Simulation summary

Formula, Symmetry, Case, Functional, Remark, Result
Ag6Al5, "Cm, no. 8", "V_Ag⁰ (site 1 of 6), cell size N_atoms = 33", v2-sregTM, -, density of states within about 0.4 eV of the Fermi level 0.323 states/eV per atom
RuSn2, "I4/mcm, no. 140", -, r²SCAN+SOC, -, density of states within about 0.4 eV of the Fermi level 0.617 states/eV per atom
Rh3S8, "R-3, no. 148", "Se_S (4-fold site), substituted fraction x = 1/24", optB88-vdW, -, density of states within about 0.4 eV of the Fermi level 0.343 states/eV per atom
Y2NbIr3, "P6_3/mmc, no. 194", "Hf_Nb, substituted fraction x = 1/6", DFT-r2SCAN, -, density of states within about 0.4 eV of the Fermi level 0.616 states/eV per atom
V7Ni, I4/mmm, -, DFT-HSE06, -, density of states within about 0.4 eV of the Fermi level 0.749 states/eV per atom
La2TiIr4Ge3, P-4m2, "neutral Ir interstitial, 30-atom cell", DFT-HSE06, -, density of states within about 0.4 eV of the Fermi level 0.396 states/eV per atom
ScPtZn, "Cmcm, no. 63", "Pt_Sc⁰, cell size N_atoms = 36", DFT-HSE06, -, density of states within about 0.4 eV of the Fermi level 0.395 states/eV per atom
MgHfZn11, P-1, -, DFT-PBEsol, -, density of states within about 0.4 eV of the Fermi level 0.226 states/eV per atom
Bi5S8, "F-43m, no. 216", "Se_S (3-fold site), substituted fraction x = 1/16", DFT-PBEsol, -, density of states within about 0.4 eV of the Fermi level 0.377 states/eV per atom
Y2Ni2Te, "P-6m2, no. 187", "Ni_i⁰, cell size N_atoms = 35", DFT-HSE06, -, density of states within about 0.4 eV of the Fermi level 0.613 states/eV per atom
Ba4In2O, I41/amd, "Bi substituting for In, 1 in 8", DFT (LDA), -, density of states within about 0.4 eV of the Fermi level 0.451 states/eV per atom
Tl2TcCl6, "Fm-3m, no. 225", -, MS-PBEl, -, density of states within about 0.4 eV of the Fermi level 0.839 states/eV per atom
InAlPSb, "P2_1/m, no. 11", "In_Al⁰, cell size N_atoms = 32", MS0, -, density of states within about 0.4 eV of the Fermi level 0.288 states/eV per atom
niobium hemicarbide (Nb2C), "P-3m1, no. 164", -, DFT-HSE06, -, density of states within about 0.4 eV of the Fermi level 0.275 states/eV per atom
Mg2RuAl, "Cmcm, no. 63", -, DFT-r2SCAN, -, density of states within about 0.4 eV of the Fermi level 0.502 states/eV per atom
Hf3NbCo2, "P4/mmm, no. 123", -, HSE12s, -, density of states within about 0.4 eV of the Fermi level 0.623 states/eV per atom
Mg2IrSi2, "P4/mbm, no. 127", "Si_Mg⁰, cell size N_atoms = 40", DFT-HSE06, -, density of states within about 0.4 eV of the Fermi level 0.148 states/eV per atom
ZrTa5Mo6, "C2/m, no. 12", "Ta_Mo⁰ (14-fold site), cell size N_atoms = 24", BEEF-vdW, -, density of states within about 0.4 eV of the Fermi level 0.951 states/eV per atom
Zr10FeSb5, C2, "Hf substituting for Zr (6-fold site), 1 in 20", DFT (LDA), -, density of states within about 0.4 eV of the Fermi level 0.870 states/eV per atom; spin polarisation near the Fermi level -0.27 %; net spin moment of the cell 2.368 μB; largest spin moment on one atom 1.214 μB
WAlO4, Cmmm, "Mo substituting for W, 1 in 4", DFT-HSE06, doubtful: the cell's symmetry or starting geometry may have kept it from a lower structure, density of states within about 0.4 eV of the Fermi level 0.027 states/eV per atom
V3Al, "P4/mmm, no. 123", "Ti_V (9-fold site), substituted fraction x = 1/24", r²SCAN+rVV10, -, density of states within about 0.4 eV of the Fermi level 0.786 states/eV per atom
Ta2NbV3N6, P-6, -, DFT-r2SCAN, -, density of states within about 0.4 eV of the Fermi level 0.242 states/eV per atom
SrCaRuGa, "Pm, no. 6", -, SOGGA11, -, density of states within about 0.4 eV of the Fermi level 0.680 states/eV per atom
YNi2Al3, "P6/mmm, no. 191", "Ga_Al (site 1 of 2), substituted fraction x = 1/18", AM05, -, density of states within about 0.4 eV of the Fermi level 0.468 states/eV per atom